Q: What does r²SCAN+rVV10 give for ScIn₂W₄N₆ (space group #166)?
A: The formation energy is -0.7 eV/atom.

Q: What does PBEsol give for WNi12Sn2Te2 (space group I4mm)?
A: The formation energy is -0.2 eV/atom.

Task: estimate the r²SCANh result for Y₃Ta₁₂NbO₃₆ (space group #1) (spin-unpolarized).
Answer: formation energy -3.2 eV/atom

Task: estimate the r2SCAN result for EuSiN₂ (space group #14).
Answer: formation energy -1.4 eV/atom

Task: estimate the r2SCAN result for Hf2SnO5 (space group P-1).
Answer: formation energy -3.1 eV/atom

Q: What does r2SCAN give for ScCo₆Ge₆ (space group #191)?
A: The formation energy is -0.2 eV/atom.

Task: estimate the r²SCAN+rVV10 result for InTe₃ (space group #164).
Answer: formation energy -0.1 eV/atom

Task: estimate the r2SCAN result for sodium octafluorotantalate (space group #15).
Answer: formation energy -3.4 eV/atom

Task: estimate the r2SCAN result for InTi₃N₂ (space group #194).
Answer: formation energy -1.5 eV/atom

Task: estimate the r²SCAN+U result for Sr₇Cu₁₆ZnO₂₄ (space group #6).
Answer: formation energy -1.5 eV/atom

Task: estimate the r2SCAN result for TaW2Mo (space group C2/m).
Answer: formation energy -0.1 eV/atom

Q: What does r2SCAN give for LiY5Al3 (space group P63/mcm)?
A: The formation energy is -0.3 eV/atom.